{"formula": "ordered AlP0.5As0.5", "sg": "P3m1, #156", "case": "(11-20) plane strained biaxially by -2.4%", "xc": "DFT-PBEsol", "remark": "without LO-TO splitting", "highest zone-center phonon frequency [cm⁻¹]": 432}
{"formula": "Au2Bi", "sg": "Fd-3m", "case": "at 6 GPa", "xc": "PET-OMAD-S (machine-learned potential)", "remark": "without LO-TO splitting", "highest zone-center phonon frequency [cm⁻¹]": 211}